formula & case & theory & remark & ¹¹⁵In quadrupolar coupling constant C_Q [MHz] & η (EFG) \\
\hline
InGaZnO$_4$ in the amorphous state & In atom (bonded to 6 O; 3.98 Å from the defect) at an O vacancy holding two H (charge 0; as two H on metals; the missing O was bonded to 3 In and 1 Zn; nearest metals In at 2.1 Å, In at 2.3 Å, Zn at 2.3 Å, In at 2.4 Å and Zn at 2.9 Å) & r²SCAN & such values missed their lab check, which had only other elements; a learned potential made the glass; includes a lasting rearrangement of the glass & -118 & 0.86 \\